Calculated properties

* Co3Si7 (Im-3m): DFT (r2SCAN) modulus of elasticity in shear 121 GPa, elastic modulus (E) 299 GPa, ν 0.23, mass density 5.01 g/cm³, hydrostatic bulk modulus 185 GPa, universal anisotropy factor AU 0.02
* MgHf4Co5 (P4/mmm, #123): DFT (r2SCAN) worst-axis ρ0λ 220 ×10⁻¹⁶ Ω m²
* NaCoRuCl6 (C2, #5): r2SCAN+U dNN(Ru–Cl) 2.34 Å, dNN(Co–Cl) 2.42 Å, dNN(Na–Cl) 2.80 Å
* Bi2AuSe2 (P21/m, #11): r2SCAN+rVV10 σ_abs/V for a small spherical nanoparticle in water at λ = 400–700 nm 9.6 μm²/μm³, σ_abs/V for a small spherical nanoparticle in water at λ = 700–1350 nm 2.9 μm²/μm³
* IOCl (P21/c): r2SCAN+rVV10 effective mass of holes in the b direction 1.9 m_e, hole eff. mass (13° from a) 2.5 m_e, hole effective mass at 13 degrees from the direction perpendicular to the ab plane 4.6 m_e
* MgIn2GeO6 (R3): hybrid DFT (HSE06) calculated E_gap 3.8 eV
* C4H10N8O6 (P-1, #2): r2SCAN+rVV10 carbon 2p occupation number per atom 1.9, occupied C 2p band center relative to the valence band maximum -6.12 eV, hydrogen 1s occupation number per atom 0.5, occupied H 1s band center relative to the valence band maximum -8.15 eV, oxygen 2p occupation number per atom 4.6, occupied O 2p band center relative to the valence band maximum -3.90 eV
* Rb4FeTeCl12 (P4/mmm, #123): r2SCAN+U+rVV10 dNN(Fe–Cl) 2.38 Å, dNN(Te–Cl) 2.47 Å, dNN(Rb–Cl) 3.38 Å
* LaRh3Bi (Imma, #74): DFT (r2SCAN) ε″ (interband, 0.5 eV) 65, ε″ (interband, 0.75 eV) 63, ε″ (interband, 1 eV) 47, ε″ (interband, 1.25 eV) 34, ε″ (interband, 1.5 eV) 32, ε″ (interband, 2 eV) 21
* Mn4Ni15Al (P4/mmm, #123): DFT (r2SCAN) aluminum site moment -0.05 Bohr magnetons
* NiS6F2 (C2/m): r2SCAN+rVV10 me* at 13° from the (100) plane normal 0.66 m_e, me*[010] 1.7 m_e, effective electron mass at 13° to the c direction 8.1 m_e
* BaTcO4 (I41/a, #88): DFT (r2SCAN) me* in the ab plane 1.8 m_e, electron effective mass along the c axis 5.4 m_e